First-principles data

* (001) facet of monoclinic-phase HfO2, fluorinated to 7.6 bridging F per nm², Cl atom (bonded to Cl) of intact adsorbed Cl2, 0.95 nm⁻² coverage: r²SCAN on r²SCAN+rVV10 geometries (remark: one of several forms of this termination; the surface is metastable, as it has a lower form) ground-state Bader charge of Cl -0.01 e
* silanol-terminated SiO2 (α-cristobalite, (101) face) with 4.9 single ≡Si–OH sites per nm², Cl atom (in C2H6ClO3Si; bonded to Si) of the adsorbed product of the step O-SiMe2Cl* + O3 → O-SiMeCl(OOOMe)* (earlier: SiMe2Cl2 binds at O-H and loses Cl as HCl), 0.61 nm⁻² coverage: r²SCAN on r²SCAN+rVV10 geometries (remark: the product may have lower forms) ground-state Bader charge of Cl -0.75 e, final-state partial charge on Cl from Bader analysis, including the charge of the core hole 0.04 e, number of electrons gained by the adsorbate on core-hole formation from Bader analysis, which overestimates the charge transfer 0.08
* niobium (Im-3m), Cl–vacancy complex, Cl coordinated by 5 Nb: r²SCAN net Bader charge of chlorine -0.95 e, Cl Bader volume 17.7 Å³
* uncovered (111) face of CoSi2 with a terminal silicon–cobalt–silicon trilayer, Cl atom (in Cl2MoO; bonded to Mo) of reacted MoOCl4 (split into Cl2MoO (on Co and Si), Cl (on Si) and Cl (on Co and Si)), 0.91 nm⁻² coverage: r²SCAN on r²SCAN+rVV10 geometries (remark: other products may be lower) ground-state Bader charge of Cl -0.50 e, final-state partial charge on Cl from Bader analysis, including the charge of the core hole 0.03 e, number of electrons gained by the adsorbate on core-hole formation from Bader analysis, which overestimates the charge transfer 0.79
* one additional Cl atom incorporated in an amorphous W4N matrix, in one cell, at the highest saddle of the easiest endless path, with nearby atoms W 2.25, W 2.28, W 2.40, W 2.47 Å away: r²SCAN (remark: a learned potential made the glass) Bader effective charge of Cl -0.85 e, approximate partial atomic volume of chlorine 19.8 Å³, largest displacement of any host atom (here W) 0.81 angstrom
* hydroxyl-terminated hexagonal La2O3(0001) with a surface OH density of 10.0 nm⁻², Cl atom (in AlCl; bonded to Al) of the adsorbed product of the step O-H* + O-AlMeCl* → (O)2AlCl* + CH4 (earlier: AlMe2Cl monomer binds at O-H and loses Me as CH4), 0.83 nm⁻² coverage: r²SCAN on r²SCAN+rVV10 geometries (remark: one of several forms of this termination; the surface is metastable, as it has a lower form; the product may have lower forms) ground-state Bader charge of Cl -0.85 e
* zinc-blende ZnSe (F-43m), Cl on Se's site next to Li on Zn's site, charge 0, atom: Cl with 1 Li at 2.46 Å and 3 Zn at 2.57 to 2.58 Å, part of the defect: r²SCAN ground-state Bader charge of Cl -0.71 e
* Cu2O (Pn-3m), Cl on O's site next to Zn on Cu's site, charge 0, atom: Cl with 5 Cu at 2.18 to 2.71 Å, part of the defect: r²SCAN ground-state Bader charge of Cl -0.64 e
* niobium carbide (Fm-3m), Cl bound to the Nb vacancy, 5 Nb and 9 C around the Cl atom, C of the host moved out of lattice position: r²SCAN net Bader charge of chlorine -0.78 e, Cl Bader volume 15.9 Å³
* one additional Cl atom incorporated in an amorphous Ta75Si25 matrix, in one cell, at the most stable site, with nearby atoms Ta 2.41, Ta 2.42, Ta 2.45, Ta 2.54, Ta 2.57, Si 2.74, Si 2.75 Å away: r²SCAN (remark: a most stable site has a host atom moved to another place, and a lower one may have been missed; a learned potential made the glass) Bader effective charge of Cl -0.97 e, approximate partial atomic volume of chlorine 18.5 Å³, largest displacement of any host atom (here Si) 4.55 angstrom
* ZnO(0001) (wurtzite, hydroxylated, 5.6 bridging OH/nm²), Cl atom (bonded to Si; accepting an H bond from O) of intact adsorbed SiH2Cl2, 0.92 nm⁻² coverage: r²SCAN on r²SCAN+rVV10 geometries (remark: the slab has an unscreened polarization field; at best metastable, as a reacted form is lower; a bond of the surface opens) ground-state Bader charge of Cl -0.76 e, final-state partial charge on Cl from Bader analysis, including the charge of the core hole 0.01 e, number of electrons gained by the adsorbate on core-hole formation from Bader analysis, which overestimates the charge transfer 0.17
* an extra Cl atom in amorphous W64B20N16, in one cell, at the most stable site, with nearby atoms W 2.40, W 2.47, W 2.48, N 2.72, W 2.77 Å away: r²SCAN (remark: a most stable site has a host atom moved to another place, and a lower one may have been missed; a learned potential made the glass) Bader effective charge of Cl -0.64 e, approximate partial atomic volume of chlorine 17.9 Å³, largest displacement of any host atom (here N) 2.38 angstrom
* bare Al(111), Cl atom (in Cl4W; bonded to W, and to Al of the surface; one of 2 alike) of the adsorbed product of the step WCl5 → WCl4* + Cl*, coverage 0.91 per nm²: r²SCAN on r²SCAN+rVV10 geometries (remark: the product may have lower forms) ground-state Bader charge of Cl -0.73 e, final-state partial charge on Cl from Bader analysis, including the charge of the core hole -0.10 e, number of electrons gained by the adsorbate on core-hole formation from Bader analysis, which overestimates the charge transfer 0.59
* titanium disilicide (Cmcm), Cl(i) migration, chlorine kicking out lattice Si, top saddle of the three-dimensional diffusion network, Cl next to 3 Si and 4 Ti, host Si pushed off their sites: r²SCAN net Bader charge of chlorine -0.98 e, Cl Bader volume 16.1 Å³
* dimolybdenum carbide (Pbcn), Cl(i) migration, highest saddle point for 3D diffusion, Cl coordinated by 4 Mo and 3 C, host C displaced from lattice sites: r²SCAN net Bader charge of chlorine -0.75 e, Cl Bader volume 13.6 Å³
* bare (101) surface of anatase TiO2, Cl atom (in ClH2Si; bonded to Si, and to Ti of the surface) of reacted SiH2Cl2 (split into ClH2Si (on O and Ti) and Cl (on Ti)), 0.86 nm⁻² coverage: r²SCAN on r²SCAN+rVV10 geometries (remark: other products may be lower) ground-state Bader charge of Cl -0.75 e, final-state partial charge on Cl from Bader analysis, including the charge of the core hole 0.01 e, number of electrons gained by the adsorbate on core-hole formation from Bader analysis, which overestimates the charge transfer 0.17
* bare Ir(111) slab, Cl atom (bonded to W) of intact adsorbed WCl5, 0.98 nm⁻² coverage: r²SCAN on r²SCAN+rVV10 geometries ground-state Bader charge of Cl -0.51 e
* pristine (-111) facet of m-ZrO2, Cl atom (bonded to Si; 1.9 Å above the adsorbate-free surface's top heavy atom) of intact adsorbed SiCl4, 0.75 nm⁻² coverage: r²SCAN on r²SCAN+rVV10 geometries (remark: at best metastable, as a reacted form is lower) ground-state Bader charge of Cl -0.75 e, final-state partial charge on Cl from Bader analysis, including the charge of the core hole 0.00 e, number of electrons gained by the adsorbate on core-hole formation from Bader analysis, which overestimates the charge transfer 0.14
* niobium nitride (P-6m2), Cl bound to the Nb vacancy, Cl adjacent to 6 N and 8 Nb: r²SCAN net Bader charge of chlorine -0.49 e, Cl Bader volume 15.4 Å³
* fully H-covered Si(110) (one terminal H per top Si), Cl atom (bonded to Si of the surface; one of 2 alike) of reacted Cl2 (split into 2 × Cl (on Si)), 0.80 nm⁻² coverage: r²SCAN on r²SCAN+rVV10 geometries (remark: other products may be lower) ground-state Bader charge of Cl -0.74 e, final-state partial charge on Cl from Bader analysis, including the charge of the core hole 0.00 e, number of electrons gained by the adsorbate on core-hole formation from Bader analysis, which overestimates the charge transfer 0.22, difference between the highest and lowest initial-state Cl 2p3/2 shifts of like atoms 0.16 eV
* bare Co(0001), Cl atom (bonded to Al, and to 2 Co of the surface) of intact adsorbed AlMe2Cl, coverage 1.19 per nm²: r²SCAN on r²SCAN+rVV10 geometries (remark: partly dissociated, with a bond stretched by over 18%; at best metastable, as a reacted form is lower) ground-state Bader charge of Cl -0.72 e, final-state partial charge on Cl from Bader analysis, including the charge of the core hole -0.11 e, number of electrons gained by the adsorbate on core-hole formation from Bader analysis, which overestimates the charge transfer 0.57
* hydroxylated α-Al2O3(0001), with 15.3 bridging OH per nm², Cl atom (bonded to Al; accepting an H bond from O; Cl-Al 2.19 Å; one of 3 alike) of intact adsorbed Al2Cl6, coverage 0.73 per nm²: r²SCAN on r²SCAN+rVV10 geometries (remark: partly dissociated, with a bond stretched by over 18%) ground-state Bader charge of Cl -0.80 e, final-state partial charge on Cl from Bader analysis, including the charge of the core hole 0.01 e, number of electrons gained by the adsorbate on core-hole formation from Bader analysis, which overestimates the charge transfer 0.12, difference between the highest and lowest initial-state Cl 2p3/2 shifts of like atoms 0.24 eV